DFT results

| compound | symmetry | case | functional | result |
|---|---|---|---|---|
| InGaO3 | R3c | - | PBEsol | Hill-averaged shear modulus GH 75.59 GPa; VRH Young's modulus 198.4 GPa; C11 325.3 GPa; C12 158.8 GPa; C13 104.5 GPa; C33 236.8 GPa |
| gamma-cesium lead triiodide | - | (010)-oriented surface, 9.8 Å film | PBE | surface energy γ 0.12 J/m² |
| Cs₂NbSbO₆ | Fm3̄m | - | MACE-MPA-0 (machine-learned potential) | E_f -1.87 eV per atom |
| HgP4 | P21/c | neutral P-on-Hg antisite, 40-atom cell | r2SCAN | net spin magnetization integrated over the cell 1 μ_B; maximum atom-resolved spin moment 0.202 μ_B |